r2SCAN predicts that tetragonal KTl₂CeOF₅ (I4mm, no. 107) has an E_CB2 − E_CB1 of 0.09 eV, an effective mass of holes of 6.3 m0, a density of states effective mass of holes of 9.4 m0, an effective valence band density of states (300 K) of 7.2e+20 cm⁻³ and an energy offset between the first and second valence bands of 0.29 eV.
r2SCAN+rVV10 gives C18H10Cl8CuF4N2S2 (P-1) an average Bader charge of F of -0.68 e.
r2SCAN predicts that orthorhombic Pd₂RhS₂ (Ibam, no. 72) has an unscreened free-electron (Drude) plasma energy of 3.29 eV, a smallest principal Drude plasma energy ħω_p of 3.16 eV, an energy of the lowest-lying plasmon of 20.22 eV, an absorptance averaged over the solar spectrum in the opaque limit of 44 %, a luminous transmittance of a 10 nm thick film of 21 % and a width of the hyperbolic region of 0.00 eV.
r2SCAN+rVV10 predicts that NH4F (P-43m) has a per-atom electron population of the occupied N(2p) states of 4.2, a mean energy of the filled nitrogen 2p states measured from the valence band edge of -5.53 eV, a per-atom electron population of the occupied H(1s) states of 0.5, a mean energy of the filled hydrogen 1s states measured from the valence band edge of -5.63 eV, a per-atom electron population of the occupied F(2p) states of 5.7 and a mean energy of the filled fluorine 2p states measured from the valence band edge of -0.53 eV.
HSE06 gives trigonal MgZnNiF₆ (P-31c, no. 163) a calculated direct band gap of 6.55 eV.
r2SCAN predicts that rhombohedral BaSn(IO₃)₆ (R3, no. 146) has an average Bader charge of Ba of 1.73 e, an average Bader charge of Sn of 2.65 e, an average Bader charge of I of 2.71 e and an average Bader charge of O of -1.15 e.
r2SCAN gives La2Cr2Si2N (C2/m) a largest on-site spin moment (sphere-integrated) of 2.40 μB.
r2SCAN gives rhombohedral Mg₂Pd₄InSb (R-3m, no. 166) a magnesium electric field gradient (Vzz) of -0.07 ×10²¹ V/m², an asymmetry parameter of the electric field gradient at Mg of 0.00, an absolute value of the nuclear quadrupole coupling constant of magnesium of 0.322 MHz, a position of the highest-frequency peak in the magnesium NQR spectrum of 0.097 MHz, an indium electric field gradient (Vzz) of 0.65 ×10²¹ V/m² and an asymmetry parameter of the electric field gradient at In of 0.00.
r2SCAN gives tetragonal Ca₃GaSn₁₂ (P4/mmm, no. 123) a formation energy of -0.2 eV/atom.
r2SCAN gives orthorhombic RuS₂ (Pnnm, no. 58) an elastic shear modulus of 117 GPa, an E of 286 GPa, a Poisson ratio of 0.22, a density of 5.95 g/cm³, a hydrostatic bulk modulus of 172 GPa and an elastic anisotropy (universal index) of 0.50. As measured, RuS2 (laurite, Pa-3) has a density of 6.26 g/cm³ (298 K, X-ray cell volume).
r2SCAN gives Hf3Zr2Sn (Cmmm) a λ at the reflectance dip of 550 nm and a reflectance at the dip of 49 %.
r2SCAN predicts that orthorhombic La₂SnS₅ (Pbam, no. 55) has a DOS effective mass md* of the conduction band of 0.19 m0, an effective DOS Nc (T = 300 K) of 2.1e+18 cm⁻³, an E_CB2 − E_CB1 of 0.83 eV, an effective mass of holes of 0.70 m0, a density of states effective mass of holes of 1.2 m0 and an effective valence band density of states (300 K) of 3.5e+19 cm⁻³.
r2SCAN predicts that Ca2TiIrO6 (P21/c) has a NN Ti–O separation of 1.95 Å, a NN Ir–O separation of 1.99 Å and a NN Ca–O separation of 2.33 Å.
r2SCAN predicts that orthorhombic Mg₂Pd₅Si (Pbam, no. 55) has a PDOS(EF) of palladium 4d orbitals per eV per atom of Pd of 0.12 and a PDOS(EF) of silicon 3p orbitals per eV per atom of Si of 0.34.
r2SCAN gives Ti2NiAs (P21/m) a nickel electric field gradient (Vzz) of -3.69 ×10²¹ V/m², an asymmetry parameter of the electric field gradient at Ni of 0.04, an absolute value of the nuclear quadrupole coupling constant of nickel of 14.5 MHz, a position of the highest-frequency peak in the nickel NQR spectrum of 7.24 MHz, an arsenic electric field gradient (Vzz) of 1.39 ×10²¹ V/m² and an asymmetry parameter of the electric field gradient at As of 0.32.
r2SCAN gives tetragonal SrCaMg₂Ni (P4/mmm, no. 123) a DOS at the Fermi level of 0.57 per eV per atom.